First-principles data

ZnCaO2 (P-4m2) was studied in rigid-ion Morse (force field) (remark: doubtful: it relaxed to a cell whose proportions differ from the given one's by over 8%), where its C44 equals 8.19 GPa, its Voigt-Reuss-Hill Poisson ratio ν_VRH equals 0.442, its polycrystalline longitudinal elastic wave velocity v_l equals 5.602 km/s, its S-wave velocity of the polycrystalline material equals 1.800 km/s and its Debye temperature Θ_D from the average sound velocity equals 249.3 K.
CdPbSSe (P-6m2) was studied in rev-vdW-DF2, where its volume equals 33.1 Å³ per atom.
Within WC, a sheet of WTe2 (+1% biaxial strain in its plane) is found to have a calculated E_gap of 1.11 eV.
Within PBE0@PBE, Sn3MgO4 (Cm) (+2.4% uniaxial strain along [001], other dimensions held) is found to have a calculated minimum direct energy gap of 2.707 eV.
Within DFT (PBE), a nanosheet of Bi2MnS4 is found to have a maximum site-projected spin moment of 4.313 μ_B.
Zn5MgTe6 (R3) was studied in MACE-MPA-0 (machine-learned potential), where its C44 equals 16.40 GPa.
A nanosheet of ZnSiS3 was studied in DFT (PBE) (remark: doubtful: it includes the strain energy of another functional's geometry), where its E_f equals -0.39 eV/atom.
Within CHGNet 0.3.0 (machine-learned potential), AsBiO4 (Cmcm) is found to have a min. optical phonon freq. at Γ (imag. as negative) of -102.0 cm^-1.